Computed values

Formula; System; Functional; Remark; Result
clean (100) surface of TiN; "reaction MoO2Br2 → MoO2Br* + Br* at a full inhibitor layer of butanethiol (bound by BuSH → C4H9S* + ½ H2; 5.6 per nm²), at a gas pressure of 10 Pa, in a 1.78 nm² simulation cell"; transition-state theory on r2SCAN+rVV10; "not checked against measurements; from a constrained structure, not a true saddle; other bonds change too; the inhibitors move aside, over an unknown barrier; the reference layer relaxed to a lower form; the top is only an upper limit; the top may be a constrained point on the way into the layer; with estimated vibrations"; "log10 of the first-order pre-exponential factor for reaction of the adsorbed species in s⁻¹ at 400 °C 11.5; log10 of the rate constant from the adsorbed state in s⁻¹ at 400 °C 3.5; log10 of the reverse rate constant in s⁻¹ at 400 °C -3.0; log10 of the reaction probability at 400 °C -11.5"
clean W(110) surface; "reaction [C5H8N]* + Hf(NMe2)4 → NMe2* + [C5H8N]Hf(NMe2)3* (Hf(NMe2)4 = tetrakis(dimethylamido)hafnium) at a full inhibitor layer of pentanenitrile (bound by BuCN → C5H8N* + ½ H2; 2.7 per nm²), at a gas pressure of 10 Pa, in a 1.48 nm² simulation cell"; transition-state theory on r2SCAN+rVV10; "not checked against measurements; the top may be a constrained point on the way into the layer; with estimated vibrations"; "log10 of the first-order pre-exponential factor for reaction of the adsorbed species in s⁻¹ at 250 °C 8.5; log10 of the rate constant from the adsorbed state in s⁻¹ at 250 °C -3.1"
clean Cu(111) surface; "reaction [C3H7O]* + Ru(EtCp)2 → EtCp* + [C3H7O]Ru(EtCp) (Ru(EtCp)2 = bis(ethylcyclopentadienyl)ruthenium) at a full inhibitor layer of isopropanol (bound by iPrOH → C3H7O* + ½ H2; 3.4 per nm²), less one molecule per cell,, at a gas pressure of 10 Pa, in a 1.48 nm² simulation cell"; transition-state theory on r2SCAN+rVV10; "not checked against measurements; a lower path may exist; an inhibitor lifts off the surface, over an unknown barrier; from a constrained structure, not a true saddle; the true top may be higher; with estimated vibrations"; "log10 of the first-order pre-exponential factor for reaction of the adsorbed species in s⁻¹ at 250 °C 13.9; log10 of the rate constant from the adsorbed state in s⁻¹ at 250 °C -17.1"